| Compound | Symmetry | Theory | B_0 [GPa] |
|---|---|---|---|
| InGaAl3Sb5 | No. 160 | GGA-PBEsol | 51 |
| Sr2MnZnO2Te2 | Cm | PET-OMat-S (machine-learned potential) | 46 |
| TiCu3Al2 | P4/mmm | r²SCAN | 139 |
| Ir6Cd3AlGa2 | Cmmm | GGA-PBEsol | 209 |